First-principles data

[r2SCAN+rVV10] GaN(101̄0) with all outermost Ga and N atoms singly capped by F and H respectively, etch step *NH + HCl(g) → Cl (on 1 Ga) + *NH-H (HCl splitting its H-Cl bond), 0.99 nm² slab model (remark: charges from the smooth valence density): Bader charge of the reacting Ga atom at the transition state = 1.76 e, Bader charge of the reacting N atom at the transition state = -1.57 e, Bader charge of the reacting Cl atom at the transition state = -0.54 e, Bader charge of the reacting H atom at the transition state = 0.45 e